DFT results

bcc-W(100) + 1 Ta adatom/cell, lateral cell area of 161 Å² by r2SCAN (remark: the bare face reconstructs in this cell) → average W-Ta bonding distance, added atoms to substrate atoms 2.72 Å